Calculated properties

GaAlSb₂ (P4̄m2), As_Ga, chemically ordered alloy by HSE -> dNN(As–Sb) at q = +2 2.68 Å, Δr(As) from the lattice site, q = +2 0.01 Å